Calculated properties

compound, space group, system, functional, result
PaS2Br2, "C2/m, #12", -, r²SCAN+rVV10, magnitude of ms(Pa) with SOC 0.79 μ_B; total spin magnetic moment with spin-orbit coupling 0.93 μB per formula unit
InAu4Ti3, "P4/mmm, #123", -, r²SCAN, reflectance at 450 nm 45 %; reflectance at 550 nm 51 %; reflectance at 633 nm 56 %; reflectance at 650 nm 56 %
ordered LiBr0.8Cl0.2, "P3m1, #156", -, r²SCAN, Bader volume averaged over Li sites 3.8 Å³; Bader volume averaged over Br sites 45.1 Å³; Bader volume averaged over Cl sites 39.7 Å³
MnSiS4, "C2/m, #12", -, r²SCAN+rVV10, calculated min. direct gap 0.77 eV
rock-salt ScAs, "Fm-3m, #225", -, r²SCAN, CIE 1976 lightness 71; color coordinate a* 0.00; CIELAB b* 1; C* (CIELAB color) 1
UCs2As2O9, "Pmmn, #59", -, r²SCAN, ΔEf -2.19 eV atom⁻¹
Rb2KCl3, Immm, -, r²SCAN+rVV10, energy spacing of the two uppermost valence bands 0.00 eV
TiTe2, "R-3m, #166", -, r²SCAN+rVV10, ε2^inter(0.5 eV) 8.2; ε2^inter(0.75 eV) 25; ε2^inter(1 eV) 33; ε2^inter(1.25 eV) 14; ε2^inter(1.5 eV) 7.7; ε2^inter(2 eV) 5.7
Ti2CuSi2, C2/m, -, r²SCAN, ΔEf -0.63 eV atom⁻¹
MgSc2Hf3N6, C2/m, -, r²SCAN, ρλ figure of merit along the worst transport axis 15.7 ×10⁻¹⁶ Ω m²
HfZr2TiN4, P2/m, -, r²SCAN, visible transmittance T_vis at a film thickness of 10 nm 64 %; energy width ΔE of the hyperbolic window 0.00 eV; average interband dielectric loss factor ε″ over the 800–2500 nm band 10
Sc2Ga3Sn3, Pmmm, -, r²SCAN, calculated band gap 0.00 eV
ordered Hf0.5Zr0.5Sn2, "Amm2, #38", -, r²SCAN, volume 22.9 A^3/atom
NbNiO4, "I41md, #109", -, r²SCAN+U, CBM effective mass 5.90 m_0
AuPd6V2, "C2/m, #12", -, r²SCAN, elastic constant C46 6.4 GPa
C14H16Ag2F6N6O8S2, "C2/m, #12", -, r²SCAN+rVV10, energy above hull (E_hull) 299 meV atom⁻¹; energy of cohesion 4.53 eV atom⁻¹; calculated density 2.26 g/cm³
MgZr2Nb, C2/m, -, r²SCAN, unscreened free-electron (Drude) plasma energy 4.33 eV; smallest principal Drude plasma energy ħω_p 3.69 eV; lowest plasmon energy 16.76 eV; plasmonic figure of merit −ε′/ε″ at 633 nm 0.28; solar absorptance αs (opaque) 35 %; visible transmittance T_vis at a film thickness of 10 nm 20 %
SnRbCsTeS2, "C2/m, #12", -, HSE06, calculated min. direct gap 2.74 eV; calculated energy gap including spin-orbit interaction 2.49 eV; calculated Eg^dir (with SOC) 2.60 eV
Rb3ScP2O8, "P-3m1, #164", -, r²SCAN, basal-plane hole effective mass 5.1 m_0; hole effective mass along c 2.9 m_0
Tl9CmTe6, "I4/m, #87", -, r²SCAN+rVV10, mean net atomic charge of Tl from Bader analysis 0.39 e; ⟨q_Bader⟩(Cm) 1.62 e; mean net atomic charge of Te from Bader analysis -0.86 e
Li2Pb3PuS6, C2/m, -, r²SCAN, energy above hull (E_hull) 22 meV atom⁻¹; energy of cohesion 3.86 eV atom⁻¹; calculated density 6.29 g/cm³; DFT+SOC formation energy -1.090 eV atom⁻¹
Al4IrYGe2, "R-3m, #166", -, r²SCAN, plasma energy 3.74 eV; Fermi-surface rms average of vF 6.56 ×10⁵ m/s; bulk resistivity × electron mean free path 25.7 ×10⁻¹⁶ Ω m²; minimum plasma frequency 2.89 eV; largest principal value of ωp 4.10 eV; electrical resistivity times electron mean free path (ρ·λ) for transport along the best axis 20.8 ×10⁻¹⁶ Ω m²
Ni4Hf3Sb4, "I-42m, #121", Sb-121 Moessbauer spectrometry, r²SCAN, ⟨δ⟩ relative to InSb 2.37 mm/s
Al9Ir3Ca2, "Cmcm, #63", -, r²SCAN, g(EF) 0.33 per eV per atom
C20H28AuS6, "P-1, #2", -, r²SCAN+rVV10, ΔEf -0.08 eV atom⁻¹
B2 MoTa, -, -, r²SCAN, density of states at the Fermi level with spin-orbit coupling 0.58 per eV per atom
NaCo(HCO2)3, C2, -, r²SCAN+U, unsigned quadrupole coupling constant (QCC) of Co 96.5 MHz; position of the highest-frequency peak in the cobalt NQR spectrum 20.2 MHz
GaCmI, "P-3m1, #164", -, r²SCAN+rVV10, total magnetization 0.00 μB per formula unit
BaTeCl6, "C2/m, #12", -, HSE06, calculated band gap 2.68 eV
NbSc6O12, "R-3, #148", -, r²SCAN, calculated density 4.24 g/cm³
WTa3Na3N8, "R-3m, #166", -, r²SCAN + spin-orbit coupling, energy separation of the spin-split valence bands 0.00 meV; k-linear spin-splitting coefficient of the valence band 0.00 eV Å; conduction-band spin splitting 0.00 meV; linear spin-splitting coefficient of the conduction band 0.00 eV Å
FeP3O11, "C2/c, #15", -, r²SCAN+U, mean net atomic charge of Fe from Bader analysis 2.11 e; mean net atomic charge of P from Bader analysis 3.86 e; mean net atomic charge of O from Bader analysis -1.24 e